| crystal | space group | method | remark | enthalpy of mixing ΔH<sub>mix</sub> from the I4mm end members MnAlSi and MnAlGe [meV per atom] |
|---|---|---|---|---|
| Mn3Al3Si2Ge | Fmm2 | HSE06 hybrid DFT | doubtful: it includes the strain energy of another functional's geometry | 8.149 |